Calculated properties

## O3Sn2 [P21/c]
r²SCAN results
shortest center-to-vertex distance in the Sn coordination polyhedron: 2.041 angstrom
d_max from Sn to its first coordination shell: 2.220 angstrom

## O2SSeSnSr2 [Cm]
r²SCAN results
shortest center-to-vertex distance in the Sn coordination polyhedron: 1.983 angstrom
d_max from Sn to its first coordination shell: 1.985 angstrom

## CaSe2SnSr2Te2 [P2/m]
r²SCAN results
shortest center-to-vertex distance in the Sn coordination polyhedron: 3.144 angstrom
d_max from Sn to its first coordination shell: 3.160 angstrom